Calculated properties

- trigonal Sn₂CuNi (#164): revPBE E_f 0.0 eV atom⁻¹
- niccolite (NiAs), (0001) biaxial strain, ε = -2%: revPBE near-Fermi-level density of states (DOS, window half-width ≈ 0.2 eV) 0.579 states/eV per atom, ΔE vs. the undeformed cell 6.589 meV per atom, direction-averaged in-plane stress σip (positive for tension) -4.104 GPa